Simulation summary

Q: What does rev-vdW-DF2 give for palladium ditelluride (space group P-3m1)?
A: The DOS within ~0.4 eV of E_F is 0.479 states/eV per atom.